Simulation summary

With RPBE//rev-vdW-DF2, we obtain for SiH4* → SiH3* + H* on Mo(110) precovered with 4.5 N(CH3)2/nm² (supercell area of 1.12 nm²) (remark: the layer rearranges into a higher form than its reference, and a lower one may exist) a reverse reaction barrier with respect to separately adsorbed products of 1.11 eV and a saddle-point energy with respect to the gaseous reactant of 0.03 eV.
With PBEsol ΔSCF on r²SCAN+rVV10 geometries, we obtain for a surface Ga atom (bonded to 3 O, and to F of the adsorbate; 1.5 Å below the adsorbate-free surface's top heavy atom) beside reacted NF3 (split into FNO (with O from the slab, with no bond to the surface), F (on Ga and Zn) and F (on Ga)) on amorphous InGaZnO4 with 6.9 OH groups/nm² (surface coverage 0.86 nm⁻²) (remark: its lab check passed, but had no case like this; one small patch, and a learned potential made the glass; the surface is metastable, as it has a lower form; other products may be lower) a binding energy offset of the gallium 2p3/2 photoemission peak from the substrate's own peak of 0.74 eV.
Calculations on the reaction Si-H* + RuO4 → Si-(RuO4·H)* on Si(100)-2×1:H, with a single H on every dimer atom (1.18 nm² slab cell, gas phase at 10 Pa) with transition-state theory on HSE06-D3(BJ)//r²SCAN+rVV10 (remark: r2SCAN+rVV10 missed its lab check on sticking probabilities; a lower path may exist; a lower, reacted state exists; an electron probably moves on adsorption; with estimated vibrations) yield a log10 of net reaction events per site per second at 150 °C, disregarding competing reactions of 1.2, a log10 of net reaction events per site per second at 250 °C, disregarding competing reactions of 1.0, a log10 of net reaction events per site per second at 350 °C, disregarding competing reactions of 0.9 and a log10 of net reaction events per site per second at 450 °C, disregarding competing reactions of 0.9.
With TASK, we obtain for beta-zirconium monosilicide (remark: not checked against measurements) a total Fermi surface area, summed over both spins of 12.9 Å⁻², a Fermi velocity averaged over the Fermi surface of 6.78 ×10⁵ m/s and a DOS at EF of 0.225 states/(eV atom).
With LAK on r²SCAN geometries, we obtain for GaAs (F-43m) with Te on 1.56% of the As sites (3.4×10²⁰ cm⁻³) (periodic array of neutral dopants, at the undoped r2SCAN lattice, no spin-orbit coupling) (remark: not checked against measurements) a position of the L conduction-band minimum relative to Ec before doping of 0.271 eV and a doping-induced change in the conduction valley offset EL − Ec of -0.011 eV.
Calculations on an O atom (bonded to 3 In and 1 Zn; 3.46 Å from the defect) at interstitial H (charge -1; as a hydroxyl; nearest metals Ga at 2.3 Å, In at 2.4 Å, In at 2.6 Å, Zn at 2.7 Å and In at 2.7 Å) in amorphous multicomponent oxide with In, Ga and Zn cations in a mole ratio of 4:1:1 with DFT-r2SCAN (remark: such values missed their lab check; a learned potential made the glass; metals trap two of the electrons, and in HSE06 such forms are almost never as stable as charge +1) yield a ¹⁷O quadrupole coupling constant (C_Q) of 2.60 MHz and an asymmetry ηQ of the quadrupole coupling tensor of 0.64.
With r²SCAN with semicore states, we obtain for an In atom (bonded to 5 O at 2.13 to 2.19 Å) in amorphous multicomponent oxide with In, Ga and Zn cations in a mole ratio of 5:1:3 (pristine, quenched model 1) (remark: such values missed their lab check, which had only other elements; a learned potential made the glass; the sign means little, as η is near 1) a C_Q(¹¹⁵In) of 162 MHz.
With r²SCAN+rVV10, we obtain for the reaction [C7H5O]* + Mo(CO)6 → [C7H5O]Mo(CO)5* + CO at a full inhibitor layer of benzaldehyde (bound by benzaldehyde → C7H5O* + ½ H2; 2.0 per nm²) on clean (110) surface of tungsten (surface cell area 1.48 nm²) a Mo–O distance between the reacting atoms in the transition state of 2.94 angstrom and a Mo–C distance between the reacting atoms in the transition state of 3.15 angstrom.
Calculations on the tetragonal (P42/nmc) phase of HfO2 doped with Al on 6.25% of cation sites, with 1.56% of the O sites vacant for charge compensation (coherent with the (001) plane of the polar phase at -1% biaxial strain, in its own most stable orientation, one SQS supercell (Hf30Al2O63)) with r²SCAN+rVV10 (remark: the tetragonal cell is distorted, and is tetragonal only on average) yield a mean Bader charge on Al atoms of 2.58 e, a mean Bader charge on Hf atoms of 2.73 e and a mean Bader charge on O atoms of -1.38 e.
With HSE06 on r²SCAN geometries, we obtain for an In atom (bonded to 6 O at 2.11 to 2.25 Å) in amorphous indium-gallium oxide (1:1 In:Ga) (pristine, quenched model 1) (remark: such values missed their lab check, which had only other elements; a learned potential made the glass) a C_Q(¹¹⁵In) of -151 MHz.
With ωB97M(2)//PBE0-D3(BJ), we obtain for the gas-phase reaction Fe(guan)2 → Fe(guan) + guan (guan: N,N'-diisopropyl-2-dimethylamidoguanidinato) (remark: not checked against measurements; a ground state's spin is unsure) a ΔH_diss(298 K) of the bond of 418.8 kJ mol⁻¹.
Calculations on the reaction RhCl(PF3)2(g) + 1/2 H2O2(g) → Rh(s) + 2 PF3(g) + 1/2 O2(g) + HCl(g) with optB88-vdW//rev-vdW-DF2 (remark: this method missed its lab check, putting depositions too far uphill) yield an electronic energy of reaction of 0.62 eV, a Gibbs free energy of reaction at 200 °C and 1 bar partial pressure of each gas of -0.92 eV, a Gibbs free energy of reaction at 300 °C and 1 bar partial pressure of each gas of -1.20 eV and a Gibbs free energy of reaction at 400 °C and 1 bar partial pressure of each gas of -1.47 eV.